| crystal | symmetry | system | method | remark | mean electron mass [m_e] |
|---|---|---|---|---|---|
| magnesium methanide | No. 225 | - | r2SCAN meta-GGA | - | 0.27 |
| Cd2GeSiP4 | No. 82 | - | DFT (PBEsol) | - | 0.24 |
| InSiS3 | No. 162 | - | r²SCAN+D3(BJ) | - | 0.23 |
| SnGeSe4 | No. 15 | - | r²SCAN+D3(BJ) | doubtful | 0.33 |
| γ-dimagnesium silicate | - | - | r2SCAN meta-GGA | - | 0.39 |
| In4AlP4Sb | Imm2 | - | r²SCAN+D4+SOC | - | 0.09 |
| FrAgSnCl4F2 | No. 5 | - | r²SCAN+SOC | - | 0.72 |
| H2P2ZrO6 | No. 147 | sheet, 2 layers | r2SCAN meta-GGA | - | 1.01 |